r2SCAN run on C40 chromium disilicide (space group P6222) finished: net magnetic moment μ = 0.00 Bohr magnetons per atom
r2SCAN run on CrVO5 (space group Cm) finished: ΔHf = -2.17 eV per atom
r2SCAN run on Nb3GaN (space group Cmcm) finished: mass per unit volume = 8.29 g/cc, signed distance to the hull of all other phases (positive above) = 8 meV per atom, cohesion energy = 6.19 eV per atom, electronic DOS g(EF) = 0.45 per eV per atom
G0W0 with the Bethe-Salpeter equation (from r2SCAN) run on beta-Ca2SiO4 (space group P21/c) finished: theoretical optical bandgap at the G0W0/BSE level = 7.15 eV, lowest G₀W₀-BSE excitation energy at Q = 0 = 7.15 eV, theoretical Eb of the optical-gap exciton = 0.69 eV
r2SCAN run on (0001)-oriented KLaCu2Sb2 surface (space group P-3m1) finished: vacuum work function = 1.05 eV
r2SCAN+rVV10 run on (0001)-oriented LiBiCdCl6 surface (space group P312), against: GaAs finished: ionization energy (IE) calculated with a semilocal XC functional = 8.14 eV, semilocal EA = 4.80 eV
VASP (PBEsol with hybrid band edges) run on aluminum-doped 4H-SiC with a doping concentration of 10^20.7 cm⁻³, annealed at 1250 °C after growth at 2200 °C, an anion share of 0.9 and a hydrogen pressure of 10^−4 bar (remark: hydrogen from H2 or its compound with the anion, whichever gives it the lower chemical potential) finished: log₁₀ of the hole density in cm⁻³ = 18.39, acceptor energy level = 0.354 eV, log10 of the solubility limit in cm⁻³ = 20.34, supersaturation Δμ = 0.288 eV
r2SCAN run on Si: the Si(001) surface with 1 As, 2 Cl and 2 H added, structure 2ea2e0 finished: E − E_start = -0.97 eV